Calculated properties

[r2SCAN+rVV10] SrBeSbH (No. 156): crystal density = 4.81 g/cc, formation energy ΔE_cp relative to the most competing phases = -98 meV/atom, cohesion energy = 3.49 eV per atom
[r2SCAN+rVV10] TaSe2Br2 (No. 12): crystal density = 6.48 g/cc, formation energy ΔE_cp relative to the most competing phases = 46 meV/atom, cohesion energy = 4.17 eV per atom
[r²SCAN] KLi2NbS4 (No. 121): crystal density = 2.39 g/cc, formation energy ΔE_cp relative to the most competing phases = 21 meV/atom, cohesion energy = 4.15 eV per atom
[r2SCAN+rVV10] PbReO4Cl (No. 31): crystal density = 7.04 g/cc, formation energy ΔE_cp relative to the most competing phases = -13 meV/atom, cohesion energy = 5.11 eV per atom
[r²SCAN] KMn2SbSe (No. 107): crystal density = 4.33 g/cc, formation energy ΔE_cp relative to the most competing phases = -11 meV/atom, cohesion energy = 3.24 eV per atom
[GGA-PBEsol] AuSn2Sb7 (No. 160): crystal density = 7.89 g/cc, DOS(E_F) = 0.49 per eV per atom
[r2SCAN+rVV10] Tl2Te4Br (No. 65): crystal density = 7.00 g/cc, formation energy ΔE_cp relative to the most competing phases = 56 meV/atom, cohesion energy = 2.61 eV per atom, DOS(E_F) = 0.33 per eV per atom
[r2SCAN+rVV10] BaGa2Te4 (No. 97): crystal density = 5.37 g/cc, formation energy ΔE_cp relative to the most competing phases = 7 meV/atom, cohesion energy = 3.54 eV per atom
[r²SCAN] Zr5Sn3B (No. 193): crystal density = 7.40 g/cc, formation energy ΔE_cp relative to the most competing phases = -32 meV/atom, cohesion energy = 5.68 eV per atom, DOS(E_F) = 0.54 per eV per atom
[r²SCAN] Ru2ZrGa (No. 225): crystal density = 9.82 g/cc, DOS(E_F) = 0.885 per eV per atom
[r²SCAN] Sr2OsH6 (No. 225): crystal density = 5.58 g/cc, formation energy ΔE_cp relative to the most competing phases = -191 meV/atom, cohesion energy = 3.55 eV per atom
[r²SCAN] SrAlSi (No. 187): crystal density = 3.18 g/cc, formation energy ΔE_cp relative to the most competing phases = -36 meV/atom, DOS(E_F) = 0.38 per eV per atom
[GGA-PBEsol] Nb12AlGe2Sb (No. 202): crystal density = 8.56 g/cc, DOS(E_F) = 1.60 per eV per atom
[rev-vdW-DF2] half-Heusler LiMgSb (F-43m): crystal density = 3.48 g/cc, formation energy ΔE_cp relative to the most competing phases = -81 meV/atom
[r²SCAN] LiBaCu2Sb2 (P-3m1): crystal density = 6.22 g/cc, formation energy ΔE_cp relative to the most competing phases = 34 meV/atom, cohesion energy = 3.34 eV per atom, DOS(E_F) = 0.39 per eV per atom
[r2SCAN+rVV10] Ti6Si2B (No. 189): crystal density = 4.51 g/cc, formation energy ΔE_cp relative to the most competing phases = -20 meV/atom, cohesion energy = 5.76 eV per atom, DOS(E_F) = 0.51 per eV per atom
[r2SCAN+rVV10] Na2SnF6 (Fddd): crystal density = 3.36 g/cc, formation energy ΔE_cp relative to the most competing phases = 43 meV/atom, cohesion energy = 4.16 eV per atom [measured: Na2SnF6 (tetragonal): density = 3.64 g/cm³]
[r²SCAN] NaSrRh4B4 (No. 22): crystal density = 6.46 g/cc, formation energy ΔE_cp relative to the most competing phases = -2 meV/atom, cohesion energy = 5.43 eV per atom, DOS(E_F) = 0.21 per eV per atom
[GGA-PBEsol] Sn4P3S (No. 221): crystal density = 5.81 g/cc, DOS(E_F) = 0.45 per eV per atom
[optB86b-vdW] CuPtTe3 (R3m): crystal density = 8.50 g/cc, formation energy ΔE_cp relative to the most competing phases = 32 meV/atom, DOS(E_F) = 0.38 per eV per atom
[r²SCAN] metacinnabar (HgS): crystal density = 7.42 g/cc, cohesion energy = 1.92 eV per atom, DOS(E_F) = 0.004 per eV per atom [measured: density = 7.73 g/cm³ (cubic, black, 293 K), cohesive energy = 95 kcal/mol, or 2.06 eV per atom (four-coordinate structure)]
[r2SCAN+rVV10] Rb2Cu2SiSe4 (No. 21): crystal density = 4.63 g/cc, formation energy ΔE_cp relative to the most competing phases = 55 meV/atom, cohesion energy = 3.60 eV per atom
[GGA-PBEsol] Y2Mo10Rh3 (I4/mmm): crystal density = 9.84 g/cc, DOS(E_F) = 1.00 per eV per atom
[r²SCAN] Ba2Nb2O5 (No. 123): crystal density = 6.50 g/cc, cohesion energy = 6.25 eV per atom, DOS(E_F) = 0.234 per eV per atom
[r²SCAN] KMgAsO3 (No. 198): crystal density = 3.43 g/cc, formation energy ΔE_cp relative to the most competing phases = 137 meV/atom, cohesion energy = 4.29 eV per atom
[r²SCAN] K2LiVO4 (No. 12): crystal density = 2.77 g/cc, formation energy ΔE_cp relative to the most competing phases = -13 meV/atom, cohesion energy = 4.86 eV per atom
[r²SCAN] YPSe (P4/nmm): crystal density = 5.24 g/cc, cohesion energy = 4.91 eV per atom, DOS(E_F) = 0.306 per eV per atom
[r²SCAN] CsZr(OH)5 (No. 8): crystal density = 3.74 g/cc, cohesion energy = 4.50 eV per atom
[r²SCAN] Li2NiH2 (No. 139): crystal density = 2.93 g/cc, formation energy ΔE_cp relative to the most competing phases = 98 meV/atom, cohesion energy = 2.77 eV per atom, DOS(E_F) = 0.11 per eV per atom
[r²SCAN] Hf3NbPb2C2 (No. 156): crystal density = 12.56 g/cc, formation energy ΔE_cp relative to the most competing phases = 34 meV/atom, cohesion energy = 6.42 eV per atom, DOS(E_F) = 0.41 per eV per atom
[r²SCAN] K2Ta2WO9 (No. 156): crystal density = 6.94 g/cc, formation energy ΔE_cp relative to the most competing phases = 39 meV/atom, cohesion energy = 6.39 eV per atom
[GGA-PBEsol] ScAgHg2 (Fm-3m): crystal density = 11.95 g/cc, DOS(E_F) = 0.46 per eV per atom